Calculated properties

compound & system & functional & remark & infrared intensity (per cell, summed over both in-plane directions) [km/mol] \\
\hline
(101) surface of α-cristobalite SiO2 with 4.9 Q³ silanols/nm² & band of the bend of OH bonded to Si (mixed with the Si-O stretch of OH bonded to Si; motion of the slab's own bonds; one mode per cell) at the reacting site before the step O-H* + BCl3 → O-BCl2* + HCl, 1.6 nm² cell & PBEsol & not checked against measurements; rough, from few k-points & 110 \\